Q: What does r2SCAN+SOC give for Ge1 Mo1 Si1 [#153]?
A: The energy of mixing from MoSi2 and MoGe2 in the P6222 structure is 32.77 meV/atom.